Computed values

r2SCAN predicts that Ti$_{2}$WB$_{2}$C$_{2}$ (R$\bar{3}$m, No. 166) has a D$_{calc}$ of 8.11 g/cm3, an energy above the convex hull of competing phases of 109 meV atom⁻¹, a cohesive energy of 7.14 eV atom⁻¹ and an electronic density of states at the Fermi level N(E$_{F}$) of 0.23 per eV per atom.

r2SCAN predicts that LiCaTiTaO$_{6}$ (P4$_{2}$/n, No. 86) has a magnetic moment of 0.00 μB per atom.